| Formula | Symmetry | Case | Theory | Remark | WF [eV] |
|---|---|---|---|---|---|
| tetragonal Mg-Sc-Co compound MgSc2Co | #123 | (110)-oriented surface, t_film = 6.6 Å | WC | - | 3.01 |
| monoclinic Sr2GaSbP | #11 | (100)-oriented surface, t_film = 13.9 Å | DFT-PBEsol | - | 3.01 |
| tetragonal Pt-Au-Cu-In compound PtAuCuIn | #119 | (100)-oriented surface, t_film = 4.0 Å | DFT (r2SCAN) | - | 4.48 |
| tetragonal Ru4PdSi5 (ruthenium palladium silicide) | #123 | (110)-oriented surface, t_film = 4.1 Å | optB88-vdW | - | 5.11 |
| Zr4ZnInC2 | P-6m2 | (11-20) surface, 8.3 Å film | DFT (r2SCAN) | - | 3.04 |
| trigonal Ca-Mg-Ag compound Ca2MgAg3 | #164 | (10-10)-oriented surface, t_film = 4.3 Å | HSEsol | doubtful | 3.10 |
| tetragonal ScTiO (scandium titanium oxide) | #129 | (110)-oriented surface, t_film = 8.9 Å | hybrid DFT (HSE06) | - | 3.18 |
| Sc2ZrO | Cmmm | (100) surface, 9.5 Å film | DFT (r2SCAN) | - | 3.52 |
| rhombohedral Pt-Pd-Ni compound PtPdNi2 | #166 | (11-20)-oriented surface, t_film = 4.0 Å | DFT-PBEsol | - | 4.88 |
| ZrMnRh2 | Fm-3m | (110) surface, 8.9 Å film | DFT-PBEsol | - | 4.33 |
| tetragonal Zr-Pd-Au compound ZrPd2Au | #139 | (100)-oriented surface, t_film = 6.0 Å | SCAN+rVV10 | - | 4.40 |
| Ba-Mg compound BaMg | - | slab model of the (101) surface, approximately 12 Å thick | HSEsol+SOC | - | 2.48 |
| hexagonal Ca-Mg-In compound CaMgIn | #189 | (10-10)-oriented surface, t_film = 20.7 Å | vdW-DF2 | - | 2.58 |
| tetragonal V-Al compound V3Al | #123 | (110)-oriented surface, t_film = 4.3 Å | DFT (r2SCAN) | - | 4.78 |
| Mg6CuZn | I4/mmm | (100) surface, 8.8 Å film | DFT-PBEsol | - | 3.85 |
| tetragonal Ca-Zn-Al compound Ca6ZnAl | #139 | (100)-oriented surface, t_film = 7.9 Å | DFT (r2SCAN) | - | 2.98 |
| Ti8C2N3 | C2/m | (110) surface, 10.2 Å film | hybrid DFT (HSE06) | - | 3.25 |
| HfTaN2 | P-3m1 | (10-10) surface, 10.3 Å film | DFT (LDA) | - | 3.42 |
| MnFe2PdNi2 | - | (110) film, about 7 Å thick (on the ordered crystal's own axes) | hybrid DFT (HSE06) | doubtful | 4.42 |
| Zr-Ag compound ZrAg4 | - | slab model of the (110) surface, ~14 Å thick ({210} of the parent cubic lattice), outermost Ag replaced by Au | DFT (LDA) | - | 5.20 |
| orthorhombic Rh2Si (rhodium silicide) | #62 | (001)-oriented surface, t_film = 11.1 Å | DFT (r2SCAN) | - | 4.73 |
| tetragonal Hf-Zn compound HfZn8 | #139 | (110)-oriented surface, t_film = 11.7 Å | hybrid DFT (HSE06) | - | 4.21 |
| tetragonal Ti-Mo compound Ti5Mo3 | #123 | (110)-oriented surface, t_film = 6.7 Å | DFT (r2SCAN) | - | 4.69 |
| Ti3WRu4 | R-3m | (11-20) surface, 6.5 Å film | hybrid DFT (HSE06) | - | 4.73 |